crystal & space group & theory & remark & bulk over shear modulus & longitudinal sound speed [km/s] & transverse sound speed [km/s] & mean sound speed [km/s] & Debye temperature [K] & minimum lattice thermal conductivity [W/(m K)] \\
\hline
KInP$_2$S$_7$ & C2, no. 5 & DFT-r2SCAN & - & 2.26 & 3.41 & 1.80 & 2.01 & 203 & 0.45 \\
YRh$_4$Ga$_2$Al & R-3m, no. 166 & DFT-r2SCAN & metallic, and in good metals electrons carry most of the heat & 2.59 & 5.06 & 2.55 & 2.86 & 345 & 0.93 \\
Mg$_3$Zn$_8$Ga & R3m, no. 160 & DFT-r2SCAN & metallic, and in good metals electrons carry most of the heat & 3.34 & 4.21 & 1.95 & 2.19 & 259 & 0.71 \\
Y2GeSi & Amm2 & DFT-r2SCAN & metallic, and in good metals electrons carry most of the heat & 1.35 & 5.83 & 3.56 & 3.93 & 416 & 0.91 \\
Hf2ZrIn & I4/mmm & DFT-r2SCAN & metallic, and in good metals electrons carry most of the heat & 1.78 & 4.16 & 2.36 & 2.62 & 279 & 0.63 \\
Ba$_{12}$RhAu$_6$ & R-3, no. 148 & DFT-r2SCAN & metallic, and in good metals electrons carry most of the heat & 2.56 & 2.29 & 1.16 & 1.30 & 111 & 0.21 \\
Ba$_8$RhPd$_5$ & I-4, no. 82 & DFT-r2SCAN & metallic, and in good metals electrons carry most of the heat & 2.35 & 2.63 & 1.37 & 1.53 & 142 & 0.29 \\
BaSc$_2$F$_8$ & C2, no. 5 & DFT-r2SCAN & - & 1.98 & 4.57 & 2.51 & 2.80 & 339 & 0.88 \\
C$_7$H$_9$ClN$_4$O$_4$S & P-1, no. 2 & r2SCAN+rVV10 & - & 2.98 & 3.80 & 1.83 & 2.06 & 284 & 0.89 \\
C$_{16}$H$_{16}$Cl$_2$O$_2$Sn & Cc, no. 9 & r2SCAN+rVV10 & - & 3.25 & 3.11 & 1.45 & 1.64 & 219 & 0.68 \\
ThNiAl & P-62m, no. 189 & DFT-r2SCAN & metallic, and in good metals electrons carry most of the heat & 2.18 & 4.39 & 2.34 & 2.62 & 290 & 0.70 \\
Ga$_2$TaSbO$_8$ & Cmmm, no. 65 & DFT-r2SCAN & - & 1.97 & 7.07 & 3.89 & 4.33 & 583 & 1.7 \\
Hf$_6$Pd$_7$Al$_{16}$ & Fm-3m, no. 225 & DFT-r2SCAN & metallic, and in good metals electrons carry most of the heat & 1.62 & 5.72 & 3.32 & 3.69 & 435 & 1.1 \\
BaRhSn$_3$ & I4mm, no. 107 & DFT-r2SCAN & metallic, and in good metals electrons carry most of the heat & 2.17 & 3.85 & 2.06 & 2.30 & 229 & 0.50 \\
FeIr$_5$ & Cm, no. 8 & DFT-r2SCAN & metallic, and in good metals electrons carry most of the heat & 2.23 & 5.11 & 2.70 & 3.02 & 374 & 1.0 \\
Sr4V3O10 & Immm & r2SCAN+U & metallic, and in good metals electrons carry most of the heat & 1.69 & 7.29 & 4.19 & 4.65 & 602 & 1.6 \\